Computed values

amorphous In-Ga-Zn-O (In:Ga:Zn = 3:1:2), Ga atom (bonded to 4 O at 1.81 to 1.85 Å), quenched structure 4, no defects | HSE06 on r2SCAN geometries (remark: such values missed their lab check; a learned potential made the glass) | nuclear quadrupole coupling constant C_Q of ⁷¹Ga: 10.1 MHz
amorphous Ga-Zn-O with Ga:Zn = 1:1, Ga atom (neighbours O at 1.80, 1.84, 1.87 and 1.87 Å; nearest metal Zn at 2.93 Å; 4.58 Å from the defect) at an O vacancy (charge +1; the missing O was bonded to 2 Ga and 1 Zn; nearest metals Ga at 1.8 Å, Zn at 2.5 Å, Ga at 2.7 Å, Zn at 3.6 Å and Ga at 3.7 Å) | HSE06 on r2SCAN geometries (remark: a learned potential made the glass; this form is never the stable one in HSE06) | s-like net spin within the atom's PAW radius: 0.003 electrons | p spin population ρp inside the atom's PAW sphere: 0.004 electrons | d-orbital spin population in the atom's PAW sphere: 0.001 electrons